## amorphous Nb2O5, reaction Nb-O + HF → Nb-F + H-O of one molecule with one Nb-O bond, at one 1.83 Å bond picked as typical, with the attacked Nb bonded to 5 O, and the leaving O to 2 Nb at an angle of 136° to the bond, with the molecule beside it, before it reacts
r2SCAN+rVV10 results
remark: a learned potential made the glass
r(Nb_attacked–O_leaving): 1.83 Å
d(Nb–F) between the attacked atom and the F from the molecule: 4.32 Å
distance between the F of the molecule and the transferred H: 0.96 Å
distance between the leaving O and the transferred H: 3.98 Å